| Formula | Symmetry | Method | Remark | Result |
|---|---|---|---|---|
| cubic NaTaO3 | Pm-3m | DFT (r2SCAN) | - | Vzz(Na) 0.00 ×10²¹ V/m²; Vzz(Ta) 0.00 ×10²¹ V/m²; Vzz(O) 1.41 ×10²¹ V/m²; EFG asymmetry parameter η at the O site 0.00; magnitude of the O quadrupole coupling constant 0.872 MHz; highest nuclear quadrupole resonance frequency of oxygen 0.262 MHz |
| As2 Ba2 O8 Pb1 | #166 | r2SCAN shifted to the HSE06 gap + SOC | - | static index of refraction (electronic only) 1.92; high-frequency relative permittivity 3.69; refractive index n (λ = 589 nm) 1.96; Δn (long-wavelength limit) 0.033; optical anisotropy Δn (589 nm) 0.034; Abbe number 34 |
| Br18 Cs1 Er1 Ta6 | #163 | hybrid DFT (HSE06) | 4f levels left out | calculated band gap Eg 1.7 eV |
| Mg1 Ru2 W1 | #123 | DFT (r2SCAN) | - | NN W–Ru separation 2.63 angstrom; NN Mg–Ru separation 2.74 angstrom |
| La1 N2 Nb1 | #62 | DFT (r2SCAN) | - | spectral width of the indefinite-permittivity range 0.00 eV; mean ε2 over 800–2500 nm (interband only, no Drude term) 26 |
| C₈H₅NO₅ | #14 | r2SCAN+rVV10 | - | conduction-band effective mass 22.00 m0 |
| α-Bi2O2(SeO3) | Aem2 | hybrid DFT (HSE06) | - | calculated direct band gap 4.06 eV; calculated fundamental gap including spin–orbit effects 3.70 eV; calculated lowest direct energy gap with spin–orbit effects 3.75 eV |
| Au6 Ba2 La1 | #191 | DFT (r2SCAN) | - | lightness (L*) 72; CIE a* -3; CIELAB b* 12; chroma C* 12 |